DFT results

| crystal | space group | functional | volume per atom [Å3/atom] |
|---|---|---|---|
| AgCuInGaSe4 | I-4 | r2SCAN+rVV10 | 24.3 |